Calculated properties

Calculations on rock salt zirconium monocarbide (Fm-3m, No. 225) with PBEsol yield a unit-cell parameter a of 4.672 Å, a calculated density of 6.725 g/cm³, a mean NN distance of 2.336 Å, a minimum distance from C to its nearest neighbors of 2.336 Å and a longest C bond length in the first coordination shell of 2.336 Å. Experiment gives it a = 4.699 Å (fcc, arc-melted, 14.0 wt% C overall (excess carbon), <0.4 wt% O) and a density of 6.73 g/cm³ (cubic, 293 K).
With LDA, we obtain for GaBAsSb (R3m, No. 160) a unit-cell parameter a of 3.269 Å, a c-axis length of 24.78 Å, a calculated density of 6.023 g/cm³ and a mean NN distance of 2.233 Å.
Calculations on ZnSnAsSb (R3m, No. 160) (-2% uniaxial strain parallel to [1-100]) with PBEsol yield a unit-cell parameter a of 4.203 Å, a c-axis length of 21.25 Å, a calculated density of 5.756 g/cm³, a mean NN distance of 2.571 Å, a minimum distance from As to its nearest neighbors of 2.459 Å and a longest As bond length in the first coordination shell of 2.592 Å.
Calculations on TiGe2O6 (C2, No. 5) (-1.5% uniaxial strain parallel to [001]) with PBEsol yield a unit-cell parameter a of 9.569 Å, a b-axis lattice constant of 4.993 Å, a c-axis length of 5.693 Å, a calculated density of 3.532 g/cm³, a mean NN distance of 1.753 Å and a minimum distance from Ge to its nearest neighbors of 1.740 Å.
With PBEsol, we obtain for Zr2NbV2Re (C2/m, No. 12) a unit-cell parameter a of 8.963 Å, a b-axis lattice constant of 5.272 Å, a c-axis length of 5.254 Å, a calculated density of 9.109 g/cm³, a mean NN distance of 2.751 Å and a lattice parameter β (conventional cell) of 124.2 °.
Calculations on trechmannite (AgAsS2) ((0001) biaxial strain, ε = -2%) with PBEsol yield a unit-cell parameter a of 13.47 Å, a c-axis length of 9.397 Å, a calculated density of 5.000 g/cm³, a mean NN distance of 2.335 Å, a minimum distance from Ag to its nearest neighbors of 2.547 Å and a longest Ag bond length in the first coordination shell of 2.656 Å. When unstrained AgAsS2 (trechmannite, R-3) is measured, a = 13.967, c = 9.135 Å (synthetic, hexagonal axes) and the density is 4.77 g/cm³ (synthetic, X-ray density).
With PBEsol, we obtain for barium lithium fluoride (Pm-3m, No. 221) a unit-cell parameter a of 3.955 Å, a calculated density of 5.403 g/cm³ and a mean NN distance of 2.141 Å. In the lab, it shows a = 3.996 Å (inverse cubic perovskite, X-ray powder diffraction) and a density of 5.2 g/cm³.
Calculations on K2NaAlAs2 (Ibam) with PBE yield a unit-cell parameter a of 6.808 Å, a b-axis lattice constant of 15.11 Å, a c-axis length of 6.522 Å, a calculated density of 2.752 g/cm³ and a mean NN distance of 2.892 Å. In the lab, it shows a density of 2.85 g/cm³ (orthorhombic, X-ray density).
With PBE, we obtain for SnSiO4 (F222, No. 22) ((001) biaxial strain, ε = -3%) a unit-cell parameter a of 5.024 Å, a b-axis lattice constant of 9.862 Å, a c-axis length of 16.88 Å, a calculated density of 3.348 g/cm³, a mean NN distance of 1.731 Å and a minimum distance from O to its nearest neighbors of 1.618 Å.
With PBEsol, we obtain for Ba2CeZrO6 (P4/mmm, No. 123) (+2.4% uniaxial strain parallel to [110]) a unit-cell parameter a of 6.152 Å, a c-axis length of 4.275 Å, a calculated density of 6.180 g/cm³, a mean NN distance of 2.295 Å, a minimum distance from Ba to its nearest neighbors of 3.028 Å and a longest Ba bond length in the first coordination shell of 3.076 Å.
With r2SCAN+D3(BJ), we obtain for WMo3SeTe7 (Pm, No. 6) ((001) biaxial strain, ε = +2.4%) a unit-cell parameter a of 6.390 Å, a b-axis lattice constant of 3.551 Å, a c-axis length of 13.54 Å, a calculated density of 7.808 g/cm³, a mean NN distance of 2.717 Å and a minimum distance from Te to its nearest neighbors of 2.696 Å.
With LDA, we obtain for Sn2HfGeSi2N8 (Pm, No. 6) a unit-cell parameter a of 8.156 Å, a b-axis lattice constant of 3.150 Å, a c-axis length of 8.216 Å, a calculated density of 5.845 g/cm³, a mean NN distance of 1.828 Å and a lattice parameter β (conventional cell) of 117.9 °.
With PBEsol, we obtain for Zn2HfSnO6 (R3, No. 146) a unit-cell parameter a of 5.273 Å, a c-axis length of 14.18 Å, a calculated density of 7.646 g/cm³, a mean NN distance of 2.000 Å, a minimum distance from Zn to its nearest neighbors of 1.981 Å and a longest Zn bond length in the first coordination shell of 1.997 Å.
With rev-vdW-DF2, we obtain for WMoSTe3 (P3m1) a unit-cell parameter a of 3.441 Å, a c-axis length of 13.62 Å, a calculated density of 8.262 g/cm³, a mean NN distance of 2.636 Å, a minimum distance from Mo to its nearest neighbors of 2.459 Å and a longest Mo bond length in the first coordination shell of 2.734 Å.
Calculations on Cu5AuSn2 (Amm2, No. 38) with PBEsol yield a unit-cell parameter a of 4.282 Å, a b-axis lattice constant of 5.682 Å, a c-axis length of 9.704 Å, a calculated density of 10.58 g/cm³ and a mean NN distance of 2.633 Å.
With PBE+D3(BJ), we obtain for SnPtS4 (P2/m, No. 10) (under an applied pressure of 2 GPa) a unit-cell parameter a of 5.055 Å, a b-axis lattice constant of 3.624 Å, a c-axis length of 6.240 Å, a calculated density of 6.422 g/cm³, a mean NN distance of 2.423 Å and a minimum distance from Sn to its nearest neighbors of 2.539 Å.